Task: estimate the MS0 result for Sb$_2$ScBiSe$_3$Te$_3$ (space group Pm, no. 6) (remark: doubtful: it includes the strain energy of another functional's geometry).
Answer: ΔH$_f$ -0.55 eV/atom

Q: What does DFT (r2SCAN) give for Te substituting for S in ZrPS (space group C2/m) (1 in 10)?
A: The substitutional energy is 2.14 eV.

Q: What does DFT (r2SCAN) give for BaNiSi (space group P4/nmm, no. 129)?
A: The volume per atom is 27.1 Å^3/atom.

Q: What does AM05 give for the Hf$_{\mathrm{Ca}}$ defect in orthorhombic CaZrO$_3$ (substitution level 1/8)?
A: The calculated maximum gap around the Fermi energy is 4.213 eV and the calculated HOMO-LUMO energy gap ΔE$_{HL}$ is 0.000 eV.

Task: estimate the DFT (PBEsol) result for a (110) slab of Ta$_3$Mo$_2$ (space group I4/mmm, no. 139) (9.1-Å-thick slab).
Answer: electronic DOS in a window of about ±0.2 eV centered on the Fermi energy 0.862 states/eV per atom

Q: What does DFT (LDA) give for the B$_{\mathrm{i}}^{0}$ defect in VW (space group Pm$\bar{3}$m, no. 221) (supercell of 32 atoms, under tungsten-rich conditions) (remark: doubtful: it includes the strain energy of another functional's geometry)?
A: The defect formation energy is 0.45 eV.

Q: What does DFT (LDA) give for Nb5AsTe2 (space group Pm) (far pair)?
A: The electronic DOS in a window of about ±0.4 eV centered on the Fermi energy is 0.693 states/eV per atom.

Task: estimate the DFT (PBEsol) result for the (100) surface of Ti5Zn2Al (space group I4/mmm) (7.9 Å film).
Answer: E$_{surf}$ 1.94 J/m^2

Q: What does r2SCAN+D3(BJ)+SOC give for the C$_{\mathrm{i}}^{0}$ defect in BaIr (space group P6$_3$/mmc, no. 194) (supercell of 32 atoms, under barium-rich conditions) (remark: doubtful: it includes the strain energy of another functional's geometry)?
A: The defect formation energy is 0.89 eV.

Q: What does hybrid DFT (HSE06) give for Ti4FeCoIn2 (space group P-1) (remark: doubtful: it includes the strain energy of another functional's geometry)?
A: The ΔH$_f$ is -0.04 eV/atom.

Q: What does r2SCAN+rVV10 give for the Cr$_{\mathrm{Cd}}$ defect in rock-salt CdS (substitution level 1/27) (remark: doubtful)?
A: The substitutional energy is -0.32 eV.

Task: estimate the hybrid DFT (HSE06) result for a (100) slab of Cd$_2$HgS$_2$Te (space group Imm2, no. 44) (12.9-Å-thick slab).
Answer: ionisation energy 6.01 eV

Task: estimate the hybrid DFT (HSE06) result for a substitutional vanadium impurity at the Ni site (site 2 of 2) in ScSbNi$_2$O$_6$ (space group R3, no. 146) (substitution level 1/8).
Answer: calculated maximum gap around the Fermi energy 2.406 eV, calculated HOMO-LUMO energy gap ΔE$_{HL}$ 1.872 eV, total magnetization of the cell 1 μ_B and maximum site-projected spin moment 2.544 μ_B

Task: estimate the optPBE-vdW result for a substitutional vanadium impurity at the Ti site (site 2 of 2) in Ti$_2$AlN (space group R3m, no. 160) (substitution level 1/14).
Answer: electronic DOS in a window of about ±0.4 eV centered on the Fermi energy 0.460 states/eV per atom

Task: estimate the hybrid DFT (HSE06) result for La$_2$RuN$_3$ (space group Immm, no. 71).
Answer: electronic DOS in a window of about ±0.4 eV centered on the Fermi energy 0.408 states/eV per atom

Task: estimate the PET-MAD-S 1.6 (machine-learned potential) result for Nb12BiSb3 (space group Fm-3).
Answer: isotropic aggregate V$_S$ 2.964 km s⁻¹ and Debye temperature from elastic constants 370.0 K